Computed values

| Formula | Symmetry | System | Theory | Remark | ΔE_sub [eV] |
|---|---|---|---|---|---|
| Ru2Pt5AgAl7 | Cm | Si(Al) (site 4 of 7), 1 in 21 | PBEsol | - | -0.07 |
| Sc2Zn2O5 | R3m | Pb substituting for Sc (5-fold site), 1 in 8 | r2SCAN | - | 8.75 |
| Sc2Zr3C4 | C2/m | Ta(Zr) (6-fold site), 1 in 9 | r2SCAN+SOC | - | -0.04 |
| KYRuH<sub>6</sub> | #216 | Rb incorporated on the K sublattice, 1 in every 8 substituted | r2SCAN | - | 0.93 |
| ordered PtSSe0.6Te0.4 | P3m1 | I(Se) (site 1 of 3), 1 in 9 | r2SCAN+D3(BJ) | - | 0.64 |
| Si2GeSn | P3m1 | Bi substituting for Sn (next to 3 Ge and 1 Si), 1 in 12 | PBEsol | doubtful | 0.85 |
| Th5Pb3 | P63/mcm | Zr(Th) (8-fold site), 1 in 20 | PET-OMat-S (machine-learned potential) | - | 0.11 |
| ST12 Ge | - | Ni(Ge) (site 1 of 2), 1 in 48 | HSE06 | doubtful | 1.40 |
| VNi2Si3 | R3m | Ge(Si) (site 2 of 3), 1 in 12 | LDA | doubtful: it includes the strain energy of another functional's geometry | 0.55 |
| In2Al2N3Sb | Pm | C(N) (site 3 of 6), 1 in 12 | HSE06 | doubtful: it includes the strain energy of another functional's geometry | 1.59 |
| SrAl4O7 | C2/c | Au(Al) (site 1 of 2), 1 in 8 | r2SCAN+rVV10 | - | 9.62 |
| ordered Sn0.1875Ge0.0625Si0.75 | Cm | Ga(Sn) (next to 3 Si and 1 Sn), 1 in 9 | r2SCAN+SOC | doubtful: it includes the strain energy of another functional's geometry | -0.68 |